formula; system; functional; remark; average bond length for the stretching mode [angstrom]
amorphous SiO2 with 4.1 OH per nm²; "band of the C-C stretch of CH2 bonded to C and Si (mixed with the C-C stretch of CH3 bonded to C; rock of CH3 bonded to C; one mode per cell) at the reacting site before the step O-H* + O-Si(nPr)Cl2* → (O)2Si(nPr)Cl* + HCl (earlier: Si(nPr)Cl3 binds at O-H and loses Cl as HCl), 1.5 nm² cell"; rev-vdW-DF2; one small patch, and a learned potential made the glass; 1.540